Task: estimate the r²SCAN+rVV10 result for CsUTe6 in Pnma, #62.
Answer: energy separation between the spin-up and spin-down valence band maxima 0.51 eV and conduction band edge splitting ΔEc between spin channels 0.40 eV

Q: What does r²SCAN+U give for K2CuPu3O12 in P-1, #2?
A: The energy separation between the spin-up and spin-down valence band maxima is 0.39 eV and the conduction band edge splitting ΔEc between spin channels is 0.27 eV.

Task: estimate the r²SCAN result for AgRhF6 in P-1, #2.
Answer: energy separation between the spin-up and spin-down valence band maxima 0.32 eV and conduction band edge splitting ΔEc between spin channels 2.11 eV

Q: What does r²SCAN give for GdBiF6 in Amm2, #38?
A: The energy separation between the spin-up and spin-down valence band maxima is 0.03 eV and the conduction band edge splitting ΔEc between spin channels is 0.09 eV.

Task: estimate the r²SCAN+U+rVV10 result for CsCuPuCl6 in C2, #5.
Answer: energy separation between the spin-up and spin-down valence band maxima 0.08 eV and conduction band edge splitting ΔEc between spin channels 1.12 eV

Q: What does r²SCAN+rVV10 give for C6H18Cl2MnN18O4 in P3, #143?
A: The energy separation between the spin-up and spin-down valence band maxima is 1.28 eV and the conduction band edge splitting ΔEc between spin channels is 0.40 eV.

Task: estimate the r²SCAN+U result for Fe3Cr2Ti(PO4)6 in P1, #1.
Answer: energy separation between the spin-up and spin-down valence band maxima 2.41 eV and conduction band edge splitting ΔEc between spin channels 0.30 eV

Q: What does r²SCAN give for Na9GdSi4S12 in C2?
A: The energy separation between the spin-up and spin-down valence band maxima is 0.01 eV and the conduction band edge splitting ΔEc between spin channels is 0.47 eV.

Task: estimate the r²SCAN+U+rVV10 result for Tl3MnCl7 in P4/mbm.
Answer: energy separation between the spin-up and spin-down valence band maxima 0.03 eV and conduction band edge splitting ΔEc between spin channels 1.73 eV

Task: estimate the r²SCAN+U+rVV10 result for KCuRhBr6 in C2, #5.
Answer: energy separation between the spin-up and spin-down valence band maxima 0.05 eV and conduction band edge splitting ΔEc between spin channels 1.24 eV

Task: estimate the r²SCAN+U+rVV10 result for struvite-type NH4NiPO4·6H2O.
Answer: energy separation between the spin-up and spin-down valence band maxima 0.26 eV and conduction band edge splitting ΔEc between spin channels 0.25 eV

Q: What does r²SCAN+U+rVV10 give for Ni(NH3)4(NO2)2 in C2/m, #12?
A: The energy separation between the spin-up and spin-down valence band maxima is 1.08 eV and the conduction band edge splitting ΔEc between spin channels is 0.07 eV.